We ran r²SCAN on Cu3Al [Pnma] and found that its resistivity times mean free path along worst axis is 10.4 ×10⁻¹⁶ Ω m².
When Ni4Zn3 [R-3] is calculated with r²SCAN, the resistivity times mean free path along worst axis is 15.0 ×10⁻¹⁶ Ω m².